compound, space group, system, theory, result
TiHfSb, I4/mmm, on the lattice of TiTaSb, HSE06, mean density of states in a window of roughly ±0.2 eV centred on E_F 0.690 states/eV per atom
orthorhombic InLaSiSn, Pmmm, -, PBEsol, "mean density of states in a window of roughly ±0.2 eV centred on E_F 0.508 states/eV per atom; mean magnitude of the group velocity on the Fermi surface 6.920 10⁵ m/s; Hill-averaged shear modulus G_H 37.20 GPa; Young's modulus (Voigt–Reuss–Hill average) 94.51 GPa; unscreened plasma energy averaged over polarisation directions 6.646 eV; product of resistivity and electron mean free path, averaged over directions 10.69 10⁻¹⁶ Ω m²"